tetragonal Ca<sub>2</sub>CuO<sub>2</sub>Br<sub>2</sub> (I4/mmm, No. 139) by DFT (r2SCAN) → computed electronic band gap 0.70 eV
B7PO12 (P1) by DFT (PBE) → mass per unit volume 0.77 g/cc, energy of cohesion 6.51 eV atom⁻¹
orthorhombic CoGe<sub>2</sub> (cobalt germanide) (Cmce, No. 64) by DFT (r2SCAN) → atomic volume 14.1 Å³ per atom
trigonal CsAgCu<sub>2</sub>Se<sub>2</sub> (cesium silver copper selenide) (P-31m, No. 162) by DFT (PBE) → formation enthalpy -0.47 eV atom⁻¹
NiInF6 (P-1) by r2SCAN+U → atomic volume 12.3 Å³ per atom
rhombohedral TlCdO<sub>2</sub>F (R-3m, No. 166) by rev-vdW-DF2 → formation enthalpy -1.22 eV atom⁻¹
BaBe2(BO3)2 (Fddd) by DFT (r2SCAN) → computed electronic band gap 6.26 eV
tetragonal BaNiPdP<sub>2</sub> (barium nickel palladium phosphide) (P4/nmm, No. 129) by DFT (r2SCAN) → atomic volume 19.7 Å³ per atom
trigonal Mg<sub>2</sub>TaN<sub>3</sub> (magnesium tantalum nitride) (P3<sub>1</sub>, No. 144) by DFT (r2SCAN) → formation enthalpy -1.31 eV atom⁻¹
monoclinic NaSbSe<sub>2</sub> (Pc, No. 7) by r2SCANh → formation enthalpy -0.76 eV atom⁻¹
monoclinic MoSeO<sub>5</sub> (Cm, No. 8) by r2SCAN+U → atomic volume 16.8 Å³ per atom
NiO (Fm-3m) by DFT (PBE) → net spin moment 0.00 μB per atom
cubic ZnTe (zinc telluride) (F-43m, No. 216) by an optimally tuned hybrid (PBE-based) → optimally tuned short-range exact-exchange fraction 30.9 %, WF spread Ω for the orbital used to tune the hybrid 3.67 Å²
triclinic Ca<sub>5</sub>Mn<sub>2</sub>O<sub>4</sub>(OH)<sub>8</sub> (P-1, No. 2) by r2SCAN+U+rVV10 → atomic volume 10.9 Å³ per atom
cubic NaHfOsH<sub>6</sub> (sodium hafnium osmium hydride) (F-43m, No. 216) by DFT (r2SCAN) → formation enthalpy -0.28 eV atom⁻¹
defect chalcopyrite ZnAl<sub>2</sub>Se<sub>4</sub> by hybrid DFT (HSE06) → formation enthalpy -0.99 eV atom⁻¹